DFT results

orthorhombic Pt₄Si (space group Cmmm, no. 65) was studied in a learned potential, harmonic, on a structure that the potential relaxed and DFT didn't, where its lowest Γ-point optical phonon frequency from a machine-learned potential (negative if imaginary) equals 67 cm-1, its ML-potential frequency of the top Gamma-point phonon excluding the LO shift equals 396 cm-1, its lowest phonon frequency at cell-doubling wavevectors from a machine-learning potential (negative if imaginary) equals 48 cm-1, its most negative phonon frequency (MLIP, 0 if no imaginary modes) equals 0 cm-1, its upper limit of the phonon spectrum predicted by an ML potential equals 396 cm-1 and its average phonon frequency from a machine-learning interatomic potential equals 162 cm-1.
Within PET-MAD, harmonic, on a structure that the potential relaxed and DFT didn't, Cu2HgRuSe4 (space group P21) is found to have a lowest Γ-point optical phonon frequency from a machine-learned potential (negative if imaginary) of 10 cm-1, a ML-potential frequency of the top Gamma-point phonon excluding the LO shift of 293 cm-1, a lowest phonon frequency at cell-doubling wavevectors from a machine-learning potential (negative if imaginary) of 6 cm-1, a most negative phonon frequency (MLIP, 0 if no imaginary modes) of 0 cm-1, an upper limit of the phonon spectrum predicted by an ML potential of 293 cm-1 and an average phonon frequency from a machine-learning interatomic potential of 144 cm-1.